Computed values

1. CaWO4 (Cmc21): DFT (r2SCAN) shortest W–O distance 1.80 Å, shortest Ca–O distance 2.32 Å
2. NaYIn2Br6 (R3): r2SCAN+rVV10 shortest Y–Br distance 2.77 Å, shortest Na–Br distance 2.86 Å, shortest In–Br distance 3.30 Å